DFT results

Task: estimate the harmonic transition-state theory on r²SCAN+rVV10//rev-vdW-DF2 result for the reaction CHCHCCH* → C2H2* + CHC* on Hf/N-terminated HfN(100) (remark: the same calculation in rev-vdW-DF2 missed its lab check on barriers).
Answer: lg(k_fwd/s⁻¹) at 200 °C -0.4, lg(k_fwd/s⁻¹) at 300 °C 2.0, lg(k_fwd/s⁻¹) at 400 °C 3.7 and log10(k_rev/s⁻¹) at 300 °C, per site at unit coverages 6.0

Task: estimate the r²SCAN on HSE06 geometries result for the V_N-Sn_Ga complex in hexagonal GaN (charge +1, spin 1/2, about C1 symmetry, nucleus: Ga with 4 N at 1.93 to 1.95 Å, 6.51 Å from the atom with the most spin) (remark: the isotropic part lacks core polarization; in a test radical the isotropic part was over 25% off the all-electron value).
Answer: A_iso(⁶⁹Ga) 56.1 MHz and b(⁶⁹Ga) (axial hf term, A∥ = a + 2b) 2.38 MHz

Q: What does r2SCAN meta-GGA give for SrF2 (Fm-3m, No. 225) (cubic fluorite phase, [100] tensile loading, zero lateral and shear stresses)?
A: The lateral strain ε_lat parallel to [010] at 1% axial extension is -0.3 %, the lateral strain ε_lat parallel to [010] at 2.5% axial extension is -0.7 %, the lateral strain ε_lat parallel to [010] at 5% axial extension is -1.3 %, the lateral strain ε_lat parallel to [010] at 7.5% axial extension is -1.9 %, the lateral strain ε_lat parallel to [010] at 10% axial extension is -2.4 % and the lateral strain ε_lat parallel to [010] at 12.5% axial extension is -2.8 %.

Q: What does r2SCAN meta-GGA give for an O atom (bonded to 1 Ga and 2 Zn; 3.19 Å from the defect) at an O vacancy (charge 0; the missing O was bonded to 2 In and 2 Zn; nearest metals In at 1.6 Å, Zn at 1.8 Å, In at 2.3 Å, Zn at 2.5 Å and Zn at 3.4 Å) in amorphous 2:1:3 indium-gallium-zinc oxide (remark: such values missed their lab check; a learned potential made the glass)?
A: The ¹⁷O quadrupolar coupling constant C_Q is 5.72 MHz and the electric-field-gradient (EFG) asymmetry η is 0.18.

Q: What does HSE06 on r²SCAN+rVV10 geometries give for Ti-doped polar orthorhombic ZrO2 (Pca2₁) with Ti on 12.5% of cation sites ((111) film, in-plane biaxial strain 0%, a single quasi-random Zr28Ti4O64 configuration, best (lowest) unconstrained path found for reversing P in 32 f.u.)?
A: The calculated E_g (at the transition state) is 4.97 eV.

Task: estimate the HSE06-D3(BJ)//r²SCAN+rVV10 result for the etch step (*O)2SiF2 + HF(g) → (*O)SiF3 + *OH (HF breaking the Si-O back bond, with a neighbouring group of the surface as the proton's relay; once the site has reacted with 1 HF) on SiO2 (amorphous, free surface OH: 1.4 nm⁻²) (at the Si atom initially bonded to two F (1.58, 1.58 Å) and two O (1.59, 1.60 Å), 1.60 Å bond cleaved, 1.45 nm² surface cell) (remark: not checked against measurements; one patch of a glass that a learned potential made; one site of one small amorphous model; other bonds change too; the surface is metastable, as it has a lower form).
Answer: E(product) − E(separated reactants) 0.06 eV

Q: What does r²SCAN+rVV10 give for a Cl atom (bonded to Al, and to Hf of the surface) of intact adsorbed AlMe2Cl on bare monoclinic-phase HfO2 (001) substrate (at a coverage of 0.95/nm²) (remark: the surface is metastable, as it has a lower form; a bond of the surface opens)?
A: The Cl-Al bond distance is 2.43 Å, the bond length between adsorbate Cl and surface Hf is 2.46 Å and the height relative to the topmost heavy atom of the surface before adsorption is 1.3 Å.

Q: What does r2SCAN meta-GGA give for an O vacancy with 2 N in place of 2 O beside it near the interface of orthorhombic HfO2(100) on amorphous SiO2 (0.7 Å into the orthorhombic HfO2 from interface 1) (remark: one site in one model; a metastable level in HSE06; the defect moves or rebonds away from this site; includes a wider rearrangement of the stack; the same calculation in HSE06 missed its lab check)?
A: The trap level E_t(0/-1) referenced to E_V of orthorhombic HfO2 is 4.73 eV and the trap level E_t(-1/-2) referenced to E_V of orthorhombic HfO2 is 4.38 eV.

Task: estimate the PBE0-D3(BJ) result for the gas-phase reaction Zr(OtBu)4 + H2O → Zr(OH)(OtBu)3 + tBuOH (remark: not checked against measurements).
Answer: reaction entropy at 298 K and 1 bar 32 J/(mol K)

Q: What does ωB97M-V//ωB97X-D3(BJ) give for gaseous MnCp(CO)(NH3) (name: ammine(carbonyl)(cyclopentadienyl)manganese) (remark: a ground state's spin is unsure)?
A: The spin multiplicity of the lowest electronic state is 3.

Q: What does DD-PBE0 on HSE06 geometries give for the Ge_Al-Ge_Al complex in w-AlN (charge +1, spin 1/2, about Cs symmetry, nucleus: Ge with 4 N at 1.82 to 1.89 Å, part of the defect, 3.22 Å from the atom with the most spin) (remark: this charge is never the stable one)?
A: The e²qQ/h of ⁷³Ge is -9.59 MHz and the net spin within the atom's Voronoi cell is 0.018 electrons.

Q: What does DD-PBE0 on HSE06 geometries give for the point defect Bi_Y in cubic Y2O3 (Ia-3, No. 206) (charge -3, spin 1/2, on the Y site with 6 O at a mean 2.28 Å, about C1 symmetry, nucleus: Y with 6 O at 2.13 to 2.48 Å, 3.28 Å from the atom with the most spin) (remark: this charge is never the stable one; the isotropic part lacks core polarization)?
A: The isotropic HFCC of ⁸⁹Y is -14.9 MHz and the Y-89 axial HFCC b (A∥ = a_iso + 2b) is -2.21 MHz.